Calculated properties

- 3C-silicon carbide (F4̄3m), nearest-neighbor Al(Si)–V(C) pair, 3C polytype, charge 0, spin 1/2, about Cs symmetry, nucleus: C with 4 Si at 1.87 to 1.89 Å, 1.87 Å from the atom with the most spin, mean of 2 alike: DD-PBE0 on HSE06 geometries isotropic ¹³C hyperfine coupling constant 15.0 MHz, axial component b of the carbon-13 hyperfine tensor (A∥ = a + 2b) 4.20 MHz, net unpaired spin inside the atomic Voronoi polyhedron 0.042 electrons